DFT results

When HfFeRhAl (space group F-43m) is calculated with r2SCAN meta-GGA, the net magnetic moment is 0.00 μB/atom.

We ran r²SCAN+rVV10 on orthorhombic MnAuInTe₃ (space group Cmcm, No. 63) and found that its net magnetic moment is 0.66 μB/atom.